Simulation summary

With r²SCAN, we obtain for an interstitial C atom (C(i)) in diamond cubic silicon (charge state q = 0) (remark: rough, as its electronic state depends on the k-points) a distance between C and its nearest Si neighbour of 1.73 angstrom, a C–Si distance to the 2nd nearest Si atom of 1.81 angstrom and a C–Si distance (3rd nearest Si atom) of 1.82 angstrom.